{"formula": "interface between rhodium(001) and N-ended ditantalum nitride (−12−11)", "xc": "r2SCAN+rVV10", "interface spacing [angstrom]": 1.27}